Crystal & Space group & Functional & Remark & Result \\
\hline
tetragonal Cu4CdZnSn2S8 & No. 111 & r²SCAN with HSE06 band edges & - & p-type doping limit above the VBM 0.25 eV; n-type doping limit (E_CBM − E_F) 0.39 eV \\
AgGaSiS4 & I-4 & r²SCAN with HSE06 band edges & - & p-type doping limit above the VBM 0.69 eV; n-type doping limit (E_CBM − E_F) 1.52 eV \\
orthorhombic InGaAlSb3 & No. 44 & r²SCAN+rVV10 with HSE06 band edges & - & p-type doping limit above the VBM -0.73 eV; n-type doping limit (E_CBM − E_F) -0.20 eV \\
Cs2GeCl6 & Fm-3m & r²SCAN+rVV10 with HSE06 band edges & only lower bounds & p-type doping limit above the VBM 0.69 eV; n-type doping limit (E_CBM − E_F) -0.57 eV \\
monoclinic NaY(PO4)F & No. 12 & r²SCAN with HSE06 band edges & only lower bounds & p-type doping limit above the VBM 1.55 eV; n-type doping limit (E_CBM − E_F) 2.47 eV \\
AgCuGa2Se4 & I-4 & r²SCAN with HSE06 band edges & only lower bounds & p-type doping limit above the VBM -0.15 eV; n-type doping limit (E_CBM − E_F) 0.46 eV \\
trigonal Zn2TeSe & No. 156 & r²SCAN+rVV10 with HSE06 band edges & - & p-type doping limit above the VBM -0.83 eV; n-type doping limit (E_CBM − E_F) -0.16 eV \\
monoclinic SrSc2F8 & No. 12 & r²SCAN with HSE06 band edges & only lower bounds & p-type doping limit above the VBM 0.85 eV; n-type doping limit (E_CBM − E_F) 0.08 eV \\
BaAl2Te4 & P4/nbm & r²SCAN+rVV10 with HSE06 band edges & only lower bounds & p-type doping limit above the VBM 0.06 eV; n-type doping limit (E_CBM − E_F) -0.12 eV \\
TiGeO4 & Cmmm & r²SCAN with HSE06 band edges & only lower bounds & p-type doping limit above the VBM 0.99 eV; n-type doping limit (E_CBM − E_F) -0.61 eV \\
tetragonal ZnGa2SiAs4 & No. 121 & r²SCAN with HSE06 band edges & - & p-type doping limit above the VBM -0.01 eV; n-type doping limit (E_CBM − E_F) 0.70 eV \\
rhombohedral CdAl4Sb4S & No. 160 & r²SCAN+rVV10 with HSE06 band edges & - & p-type doping limit above the VBM 0.04 eV; n-type doping limit (E_CBM − E_F) 0.53 eV \\
orthorhombic MgPt3O6 & No. 65 & r²SCAN with HSE06 band edges & - & p-type doping limit above the VBM -1.02 eV; n-type doping limit (E_CBM − E_F) 0.79 eV \\
monoclinic YScSe3 & No. 12 & r²SCAN+rVV10 with HSE06 band edges & - & p-type doping limit above the VBM 0.34 eV; n-type doping limit (E_CBM − E_F) -0.59 eV \\
tetragonal AlPS4 (aluminum thiophosphate) & No. 112 & r²SCAN+rVV10 with HSE06 band edges & - & p-type doping limit above the VBM -0.14 eV \\
Ba4O3 & P-43m & r²SCAN+rVV10 with HSE06 band edges & - & p-type doping limit above the VBM -0.03 eV; n-type doping limit (E_CBM − E_F) 0.07 eV \\
orthorhombic Cu2CdGeSe2S2 & No. 42 & r²SCAN with HSE06 band edges & - & p-type doping limit above the VBM 0.09 eV; n-type doping limit (E_CBM − E_F) 0.43 eV \\
monoclinic C15H12Br2N2O3 & No. 9 & r²SCAN+rVV10 with HSE06 band edges & - & p-type doping limit above the VBM 1.32 eV \\
Sr4Zr3TiO12 & P-1 & r²SCAN with HSE06 band edges & only lower bounds & p-type doping limit above the VBM 1.29 eV; n-type doping limit (E_CBM − E_F) -0.66 eV \\
monoclinic Cu2Ga2Se3S & No. 5 & r²SCAN with HSE06 band edges & - & p-type doping limit above the VBM -0.28 eV; n-type doping limit (E_CBM − E_F) 0.51 eV \\
tetragonal BaPr2Sc2O7 & No. 136 & r²SCAN with HSE06 band edges & only lower bounds & p-type doping limit above the VBM 0.83 eV; n-type doping limit (E_CBM − E_F) 0.12 eV \\
monoclinic In3AsP2 & No. 9 & r²SCAN+rVV10 with HSE06 band edges & - & p-type doping limit above the VBM -0.58 eV; n-type doping limit (E_CBM − E_F) -0.90 eV \\
normal spinel magnesium orthotitanate & - & r²SCAN with HSE06 band edges & only lower bounds & p-type doping limit above the VBM 1.95 eV; n-type doping limit (E_CBM − E_F) 0.54 eV \\
chalcopyrite BeGeN2 & - & r²SCAN with HSE06 band edges & - & p-type doping limit above the VBM 1.08 eV; n-type doping limit (E_CBM − E_F) 1.28 eV \\